First-principles data

Formula, Symmetry, Case, Functional, Remark, Result
Ru, P63/mmc, "free-standing 1.41 nm thick (10-10) film, 12 atomic layers, both faces Ru-terminated and cut 0.78 Å above the next layer, 300 K, current along [0001]", PBEsol on rescaled r2SCAN geometries, not checked against measurements; functionals differ widely on its moments, ballistic electrical conductance per unit transverse length 19.7 G₀/nm; ballistic electrical conductance divided by cross-section area 1.09 ×10¹⁵ S/m²; specific ballistic conductance (G/A) divided by its bulk value 0.645; conductivity relative to bulk at the same constant relaxation time 0.362; percentage of ballistic conductance carried by majority-spin electrons 54 %
niobium disilicide, #180, N(i), PBEsol + defect scattering theory, not checked against measurements, isotropic average of the dilute-limit defect resistivity per at.% 48.6 μΩ cm per at.%
InGaZnO4 quenched into the amorphous state at 270 K ps⁻¹, -, "In atom (neighbours O at 2.11, 2.12, 2.12, 2.17 and 2.21 Å; nearest metal Zn at 3.13 Å; 4.8 Å from the defect) at an O vacancy (charge +1; the missing O was bonded to 1 In, 1 Ga and 2 Zn; nearest metals Ga at 1.9 Å, In at 2.2 Å, Zn at 2.4 Å, Zn at 2.6 Å and Ga at 3.4 Å)", LAK on r2SCAN geometries, not checked against measurements; a learned potential made the glass; the isotropic part lacks core polarization; this form is never the stable one in HSE06, ¹¹⁵In Fermi contact hyperfine coupling 36.6 MHz; ¹¹⁵In HFCC (smallest-magnitude principal component) 34.6 MHz; ¹¹⁵In HFCC (intermediate-magnitude principal component) 34.8 MHz; A_max(¹¹⁵In) (hyperfine principal value of largest magnitude) 40.3 MHz
the reaction Ti(CH3)2Cp2(g) + 7/2 [AlI3]2(g) + 17/2 H2(g) → Al3Ti(s) + 2 AlCp(g) + 2 Al(CH3)I2(g) + 17 HI(g), -, -, ωB97M-V with measured sublimation enthalpies and rev-vdW-DF2's formation energy of the solid, this method missed its lab check, reaction enthalpy at 298 K 20.09 eV
amorphous HfF4 (a-HfF4), -, "reaction Hf* + F* + SiH4(g) → HfH* + SiH3F(g) at a top Hf atom (originally bonded to 6 F), 1.39 nm² cell", ωB97M-V//r2SCAN+rVV10, not checked against measurements; one site of one small amorphous model, ΔE_uptake of the ligand 1.08 eV
Cu(111) (clean surface), -, "Ge atom (bonded to 3 Cu of the surface) of reacted GeI4 (split into GeI (on Cu) and 3 × I (on Cu)), coverage 1.14 per nm²", r2SCAN on r2SCAN+rVV10 geometries, other products may be lower, "ground-state Bader charge of Ge 0.30 e; Bader charge on Ge in the core-hole state, including the charge of the hole 0.00 e; extra electrons in the adsorbate's Bader volumes with the core hole relative to the ground state (overestimate of charge transfer) 1.22"
gas-phase reaction TiCl3(NHEt) → TiCl3(NH2) + C2H4, -, -, PBE0-D3(BJ), -, "size of the imaginary frequency along the reaction coordinate at the transition state 1682 cm^-1; breaking C-H bond length in the transition state 1.288 Å; breaking N-C bond length in the transition state 2.223 Å; r‡(N···H), forming 1.522 Å"
"Si0.5Ge0.5(100), with OH on each dimer's Si and H on its Ge, on alternate sides of the row", -, "recoil ejection of GeH from the surface, kick along the outward normal to the group GeH as a whole, which has 1 Ge-Ge and 2 Ge-Si bonds to the surface and whose Ge lies 2.12 Å below the highest atom, 1.22 nm² cell at 0 K", r²SCAN, not checked against measurements, neutral GeH removal energy at frozen geometry 6.07 eV
amorphous indium gallium zinc oxide with an atomic ratio of In:Ga:Zn = 1:3:6, -, "Ga atom (neighbours O at 1.82, 1.83, 1.90 and 1.91 Å; nearest metal Zn at 2.70 Å; 5.14 Å from the defect) at an O vacancy (charge +1; the missing O was bonded to 1 In and 2 Zn; nearest metals In at 2.0 Å, Zn at 2.5 Å, Zn at 2.9 Å, Zn at 2.9 Å and Zn at 3.0 Å)", r²SCAN, a learned potential made the glass; it may ionize in a larger cell; this form is never the stable one in HSE06, s-projected atomic spin population (PAW sphere) 0.003 electrons; p-electron spin moment of the atom within its PAW sphere 0.002 electrons; d-orbital spin population in the atom's PAW sphere 0.001 electrons
zirconium silicate, #141, Ge(Si), HSE06, this charge state isn't settled, minimum Ge–O interatomic distance in charge state 0 1.72 Å; displacement of Ge from the lattice site in charge state 0 0.00 Å; minimum Ge–O interatomic distance in charge state -2 1.92 Å; displacement of Ge from the lattice site in charge state -2 0.47 Å
Ru substituting for one Ni atom 2.0 Å beneath the (111) surface of ferromagnetic Ni, -, -, rev-vdW-DF2, this method missed its lab check on pure metals, "formation energy of substitutional Ru on the Ni site, referenced to solid Ru and ferromagnetic solid Ni 0.50 eV; ΔE_seg (this site minus the equivalent site at 4.0 Å depth) -0.02 eV"
[CrO2F3]⁻ in aqueous solution, -, "trigonal bipyramidal, singlet", B3LYP-D4/C-PCM with 12 explicit outer waters, -, d_avg(Cr–F) 1.837 Å; mean distance from chromium to its oxo oxygen atoms 1.563 Å; number of solute–outer water hydrogen bonds with the solute as donor 0.00; count of accepted hydrogen bonds from outer-sphere water 4